InTa3B8 [P6/mmm] by BLYP => volume per atom 11.3 Å3/atom
hexagonal Zr2AgAuZn2 [P-6m2], under an applied pressure of 2.5 GPa by DFT-r2SCAN => volume per atom 17.4 Å3/atom
tetragonal GaSb [P42/mnm] by HISS => volume per atom 29.9 Å3/atom
tetragonal Zn2Hg3Te5 [I-4m2] by DFT-PBEsol => volume per atom 31.7 Å3/atom